Simulation summary

clean Cu(111) surface, reaction [C4H9S]* + Zr(NMe2)4 → NMe2* + [C4H9S]Zr(NMe2)3* (Zr(NMe2)4 = tetrakis(dimethylamido)zirconium) at a full inhibitor layer of butanethiol (bound by BuSH → C4H9S* + ½ H2; 6.1 per nm²), 1.48 nm² cell, gas at 10 Pa by transition-state theory on rev-vdW-DF2//r²SCAN+rVV10 (remark: not checked against measurements; a higher saddle may lie on the way; a product has no bond to the surface, and might desorb; a surface atom is drawn up, over an unknown barrier; an inhibitor lifts off the surface, over an unknown barrier; from a constrained structure, not a true saddle; the product can fall back, so it assumes a further step that takes 1 s; with estimated vibrations) -> log10 of net reaction events per site per second at 150 °C, disregarding competing reactions -41.3, log10 of net reaction events per site per second at 250 °C, disregarding competing reactions -36.7, log10 of net reaction events per site per second at 350 °C, disregarding competing reactions -33.6
CHCCHC* + O* → CCHCC* + OH* on Ir(211) by harmonic transition-state theory on rev-vdW-DF2 (remark: this method missed its lab check on barriers) -> log10(k_f/s⁻¹) at 200 °C, per site at unit coverages -3.6, log10(k_f/s⁻¹) at 300 °C, per site at unit coverages -0.7, log10(k_f/s⁻¹) at 400 °C, per site at unit coverages 1.4, lg(k_rev/s⁻¹) at 300 °C, site-normalised, unit coverages 2.6
the gas-phase reaction ScCl3 + NH3 → ScCl2(NH2) + HCl by CCSD(T)//PBE0-D3(BJ) (remark: not checked against measurements) -> molar enthalpy of reaction, Δ_rH_m, at 298 K 87.0 kJ mol⁻¹
monoclinic HfO2 (space group P21/c), silver incorporated on the hafnium sublattice (Ag_Hf), net spin 1 μB at charge -2 and 0 μB at charge -3 by DFT (r2SCAN) (remark: such values missed their lab check) -> energy released on relaxing charge state -2 from the equilibrium geometry of charge state -3 to its own 0.96 eV, Huang–Rhys S of the final charge state -2 after a vertical transition at the geometry of charge state -3 40, effective vibrational quantum ħΩ at charge -2 along the generalized coordinate Q between charge states -2 and -3 18 meV, energy released on relaxing charge state -3 from the equilibrium geometry of charge state -2 to its own 1.11 eV, Huang–Rhys S of the final charge state -3 after a vertical transition at the geometry of charge state -2 47, effective vibrational quantum ħΩ at charge -3 along the generalized coordinate Q between charge states -2 and -3 19 meV
reaction Ru(dmbd)(CO)3* + O* → Ru(CO)3* + CH3C(CH2)C(CH3)CH2O* on Ru(10-15), dmbd: 2,3-dimethylbutadiene by harmonic transition-state theory on RPBE//rev-vdW-DF2 (remark: only an estimate, as no saddle converged) -> log10(k_f/s⁻¹) at 200 °C, per site at unit coverages -9.8, log10(k_f/s⁻¹) at 300 °C, per site at unit coverages -5.2, log10(k_f/s⁻¹) at 400 °C, per site at unit coverages -2.0, lg(k_rev/s⁻¹) at 300 °C, site-normalised, unit coverages -13.1
Cu2O(100) with bridging OH at an areal density of 5.6/nm², standing in for copper's native oxide, reaction RuCpEt(CO)2 → Ru(C5H5)(CO)2* + Et* (RuCpEt(CO)2 = dicarbonyl(cyclopentadienyl)(ethyl)ruthenium), 1.43 nm² cell by HSE06-D3(BJ)//r²SCAN+rVV10 (remark: not checked against measurements; the path runs on past a lower product) -> E(adsorbed products) − E(separated reactants) 0.82 eV
non-crystalline In–Ga–Zn oxide with [In]:[Ga]:[Zn] = 3:1:1, O atom (bonded to 3 In and 1 Ga; 3.94 Å from the defect) at interstitial H (charge -1; as a hydroxyl; nearest metals In at 2.7 Å, In at 2.7 Å, In at 3.0 Å, In at 3.3 Å and In at 3.5 Å) by DFT (r2SCAN) (remark: such values missed their lab check; a learned potential made the glass; it may ionize in a larger cell; metals trap two of the electrons, and in HSE06 such forms are almost never as stable as charge +1) -> ¹⁷O NMR quadrupolar coupling parameter C_Q -1.70 MHz, EFG tensor asymmetry 0.65
conversion of adsorbed NH3 and adsorbed chlorine into adsorbed NH2 and adsorbed HCl on Al/Ir-terminated IrAl(110) by optB88-vdW//rev-vdW-DF2 (remark: the same calculation in rev-vdW-DF2 missed its lab check; a lower minimum lies just before the saddle) -> transition-state energy relative to the separately adsorbed reactants 1.35 eV
H_i defect in amorphous In-Zn oxide, cation ratio In:Zn = 1:1, charge -1, with H bonded to In at 1.79 Å, and 2.86 Å from the nearest O by DFT (r2SCAN) (remark: a learned potential made the glass; this method's wavenumbers just missed their lab check) -> highest H vibrational frequency in the harmonic approximation 1532 cm-1, net atomic charge of H from Bader analysis -0.42 e
Mo(100) surface by DFT-PBEsol -> first moment of the d-projected DOS of top-layer Mo, relative to the Fermi level -0.02 eV
amorphous WO3 with 4.1 × 10¹⁴ OH/cm² (model of W native oxide), reaction [C5H13O2Si]* + Ru(tmm)(CO)3 → [C5H13O2Si]Ru(tmm)(CO)2* + CO (Ru(tmm)(CO)3 = tricarbonyl(trimethylenemethane)ruthenium) at a full inhibitor layer of trimethoxy(propyl)silane (bound by Si(nPr)(OMe)3 + H* → SiC5H13O2* + CH4O; 2.0 per nm²), 1.46 nm² cell by r²SCAN+rVV10 (remark: an unconfirmed saddle; one patch of a glass that a learned potential made) -> Bader charge on the reacting O atom in the transition state -1.39 e, Bader charge on the reacting Ru atom in the transition state 0.90 e, Bader charge on the reacting C atom in the transition state 1.15 e
the reaction cyclo[C(CHCH3)CHCHCHCH]* → cyclo[C(CH)CHCHCHCH]* + CH3* on Ni-terminated δ-Ni2Si(100) (axes b < a < c) by optB88-vdW//rev-vdW-DF2 (remark: not checked against measurements) -> reaction energy E_rxn, non-interacting separate adsorbates 0.76 eV